First-principles data

Cs1 P2 S6 Sb1 (P3, no. 143) by r2SCAN meta-GGA → optical dielectric constant calculated with r2SCAN 4.90